First-principles data

Crystal	Symmetry	System	Functional	Remark	Result
monoclinic Au8 Ca1 Pd4	C2/m, no. 12	Ca_Pd⁰, calculated in a cell of 26 atoms	BLYP	-	density of states within about 0.4 eV of the Fermi energy 0.354 states/eV per atom
tetragonal Ba1 Bi4 Mg2 Sr1	I4mm, no. 107	As_Bi (site 2 of 3), 1/20 substitution	DFT-r2SCAN	-	unit-cell edge length a 4.660 Å; c lattice constant 24.44 Å; average bond length at the dopant site (4 nearest neighbors) 2.724 Å; relative change in volume per atom -1.023 %
orthorhombic Ge1 Sc2 Zn3	Fmmm, no. 69	-	PET-MAD-S 1.6 (machine-learned potential)	-	highest zone-center phonon frequency of the computed cell 255.5 cm-1
orthorhombic ordered ZrI₂.₅Br₀.₅	Amm2, no. 38	-	r²SCAN+D3(BJ)	-	formation energy -1.46 eV atom⁻¹
ZrBrCl	P21/m	-	rVV10	without LO-TO splitting	highest Γ-point phonon frequency 313 cm-1
rhombohedral As2 Cs4 Ni1	R3̄m, no. 166	Va_Cs⁰ (4-fold site), 28-atom cell, μ_i = μ_i(pure element)	DFT-PBEsol	-	formation enthalpy 1.45 eV
orthorhombic Ge1 N2 Ti4	Cmcm, no. 63	In_Ge, 1/6 substitution	r²SCAN+D3(BJ)	-	density of states within about 0.4 eV of the Fermi energy 0.469 states/eV per atom
trigonal Cu8 Sc1 Sn3	P3m1, no. 156	Sn_Cu⁰ (site 2 of 4), calculated in a cell of 36 atoms	HISS	-	density of states within about 0.4 eV of the Fermi energy 0.268 states/eV per atom